{"compound": "rhombohedral AlLaO3(11-20) surface", "system": "10.7 Å slab", "method": "PBE0", "electron affinity [eV]": 1.7}
{"compound": "Al2GaAs2P(11-20) surface", "space_group": "No. 156", "system": "4.0 Å slab", "method": "PBEsol+D3(BJ)", "electron affinity [eV]": 3.7}
{"compound": "BiRb3(0001) surface", "space_group": "No. 194", "system": "11.6 Å slab", "method": "revPBE+D3(BJ)", "electron affinity [eV]": 1.9}
{"compound": "HfSrCO(11-20) surface", "space_group": "No. 160", "system": "3.4 Å slab", "method": "DFT (PBE)", "electron affinity [eV]": 2.3}
{"compound": "Y2Si2O7", "system": "thin film exposing the (110) face, ≈11 Å thick, O → Se substitution at the outermost O sites", "method": "LAK", "electron affinity [eV]": 2.5}
{"compound": "FeAsS", "space_group": "P21/c", "system": "(010) surface, 8.4 Å film", "method": "HSE06 hybrid DFT", "remark": "doubtful: the step to a band edge, which was taken from another method's bands, may not hold here", "electron affinity [eV]": 4.5}
{"compound": "ordered SnS0.5Te0.5(010) surface", "space_group": "No. 8", "system": "8.5 Å slab", "method": "HSE06@PBE", "electron affinity [eV]": 3.6}
{"compound": "ordered Cd0.5Hg0.5S(100) surface", "space_group": "No. 31", "system": "6.3 Å slab", "method": "r2SCAN meta-GGA", "electron affinity [eV]": 4.2}
{"compound": "Sn2ZrS6", "space_group": "No. 12", "system": "freestanding sheet, 2-layer slab", "method": "rev-vdW-DF2", "electron affinity [eV]": 5.9}
{"compound": "GaSe", "space_group": "P-6m2", "system": "sheet, 3 layers", "method": "r²SCAN+D3(BJ)", "electron affinity [eV]": 3.8, "measured": "GaSe (phase not stated): electron affinity = 3.35 eV"}
{"compound": "SnSi3", "space_group": "C2/m", "system": "(100) surface, 6.6 Å film, hydrogen-capped", "method": "DFT (PBEsol)", "electron affinity [eV]": 3.6}
{"compound": "CdNa2Cl4(010) surface", "space_group": "No. 55", "system": "11.8 Å slab", "method": "DFT (PBEsol)", "electron affinity [eV]": 3.2}